Calculated properties

Q: What does BEEF-vdW on rev-vdW-DF2 geometries give for an ordered monolayer of the phosphonic acid C12H27O3P (R-PO(OH)2 → RPO3H* + ½ H2, R = dodecyl) on bare (0001) surface of θ-TaN ending in an Ta layer (areal density 3.36 nm⁻², 1-molecule supercell) (remark: not checked against measurements; the uncoated surface has a lower, rebuilt form; a packing that reacted further is lower, so the layer may not last)?
A: The grafting energy per molecule from the vapour onto the ungrafted surface (favourable when negative) is -3.29 eV.

Q: What does r2SCAN give for monoclinic (P21/c) Hf0.5Zr0.5O2 with La on 3.12% of the cation sites and P on 3.12% of the cation sites (stress-free, one quasi-random Hf15Zr15LaPO64 cell) (remark: not checked against measurements)?
A: The calculated band gap (counting any defect levels) is 4.3 eV.

Task: estimate the r2SCAN result for Sn substituting for Si at the (011) twin boundary in MnP-type NiSi (1.51 solute atoms per nm²) (remark: not checked against measurements).
Answer: E_seg at the most stable site vs. the same site type in bulk NiSi (negative if bound) -0.15 eV

Task: estimate the HSE06 result for Ni on C's site in C (space group Fd-3m) (charge 0, spin 1, about C3v symmetry, nucleus: C with 4 C at 1.52 to 1.55 Å, 3.91 Å from the atom with the most spin, mean of 6 alike).
Answer: principal ¹³C hyperfine coupling constant of smallest magnitude 10.5 MHz, middle principal component of the carbon-13 HFC tensor (ordered by magnitude) 10.6 MHz, A(¹³C) principal value (largest in magnitude) 15.8 MHz and core contribution to A_iso(¹³C) -1.50 MHz